Simulation summary

YLiI4 (space group P2/m, No. 10) by r²SCAN+D3(BJ) -> V/N 37 Å^3/atom
Pd2Cu9Au3 (space group I4/mmm) by PBEsol -> V/N 14 Å^3/atom
GaPdSrBa (space group R3m, No. 160) by r2SCAN -> V/N 37 Å^3/atom
PdTaTiHf (space group P4mm, No. 99) by r2SCAN -> V/N 18 Å^3/atom